Calculated properties

| crystal | symmetry | case | functional | result |
|---|---|---|---|---|
| schuetteite (Hg3SO6) | #152 | (0001) biaxial strain, ε_∥ = +2.4%, ε_⊥ = 0 | PET-OMat-S+D3(BJ) (machine-learned potential) | strain-induced change in total energy 10.59 meV per atom; average of the two in-plane principal stresses (tension taken as positive) 4.431 GPa |
| NiSi3P4 | #121 | +0.75% equibiaxial strain in (110) | PBEsol | strain-induced change in total energy 1.355 meV per atom; average of the two in-plane principal stresses (tension taken as positive) 1.704 GPa |
| Zn2HgCdS4 | #156 | -1% equibiaxial strain in (10-10) | PBEsol | strain-induced change in total energy 1.434 meV per atom; average of the two in-plane principal stresses (tension taken as positive) -1.055 GPa |
| Al2GaInO6 | #146 | uniaxial strain ∥ [0001]: +1.6%, transverse dimensions constant | PBE | strain-induced change in total energy 2.381 meV per atom; tension-positive uniaxial stress 4.943 GPa |
| Pb4SnS3Te2 | I4mm | -1% uniaxial strain along [110] | PET-MAD-S 1.6 (machine-learned potential) | strain-induced change in total energy 1.105 meV per atom; tension-positive uniaxial stress -1.162 GPa |
| SiGe | R3m | +0.5% biaxial strain in the (0001) plane | PBE | strain-induced change in total energy 0.602 meV per atom; average of the two in-plane principal stresses (tension taken as positive) 0.893 GPa |
| rock-salt europium monosulfide | #225 | -0.8% [111] uniaxial strain | PET-OMat-S (machine-learned potential) | strain-induced change in total energy 0.361 meV per atom; tension-positive uniaxial stress -0.555 GPa |
| CuNaSe | #129 | -1.2% [110] uniaxial strain | PET-MAD-S 1.6 (machine-learned potential) | strain-induced change in total energy 0.384 meV per atom; tension-positive uniaxial stress -0.576 GPa |
| TiSi5C6 | #156 | -0.5% [11-20] uniaxial strain | PBEsol | strain-induced change in total energy 0.374 meV per atom; tension-positive uniaxial stress -2.020 GPa |
| Sn4Ge7Si | P3m1 | +0.8% biaxial strain in the (0001) plane | PET-OMAD-S (machine-learned potential) | strain-induced change in total energy 1.092 meV per atom; average of the two in-plane principal stresses (tension taken as positive) 0.829 GPa |
| Cu3AgAs4S4 | #6 | -2% equibiaxial strain in (001) | PET-OMat-S (machine-learned potential) | strain-induced change in total energy 5.315 meV per atom; average of the two in-plane principal stresses (tension taken as positive) -2.095 GPa |
| InAlO3 | R32 | -1.2% biaxial strain in the (10-10) plane | MACE-MPA-0+D3(BJ) (machine-learned potential) | strain-induced change in total energy 3.069 meV per atom; average of the two in-plane principal stresses (tension taken as positive) -3.886 GPa |
| wurtzite AlN | P63mc | +3.6% biaxial strain in the (0001) plane, other dimensions held | rev-vdW-DF2 | strain-induced change in total energy 39.30 meV per atom; average of the two in-plane principal stresses (tension taken as positive) 15.30 GPa |
| Ti2ZrBa3O9 | #164 | sheared by +4.5% between the [0001] and [1-100] axes | rigid-ion Morse (force field) | strain-induced change in total energy 6.888 meV per atom; τ 3.675 GPa |
| Li2FeP2S6 | P312 | +1% biaxial strain in the (0001) plane | MACE-MPA-0 (machine-learned potential) | strain-induced change in total energy 1.197 meV per atom; average of the two in-plane principal stresses (tension taken as positive) 0.993 GPa |
| ordered MoS0.5Se1.5 | - | sheet, uniaxially strained by +3% along a shortest lattice vector | PBEsol | strain-induced change in total energy 8.781 meV per atom; 2D uniaxial stress σ (positive in tension) 3.102 N/m |